Q: What does DFT-HSE06 give for Zn7SnS7Se (P3m1)?
A: The calculated smallest direct gap is 1.388 eV and the median energy of the optical transitions is 6.417 eV.

Q: What does GW (G0W0 from PBE) give for Ga2PAs (P3m1)?
A: The calculated smallest direct gap is 1.459 eV.
Experiment gives GaP0.5As0.5 (alloy, F-43m) a smallest direct gap of 2.04 eV (polycrystal, 1e+17 carriers per cm³, 300 K, electroreflectance).

Q: What does QSGW give for Al2MgGeO6 (P-3m1) (biaxially strained by -1.6% in the (0001) plane)?
A: The calculated smallest direct gap is 4.455 eV.

Q: What does M11 give for C4H11NO2Te (Pmn2_1)?
A: The calculated smallest direct gap is 9.002 eV.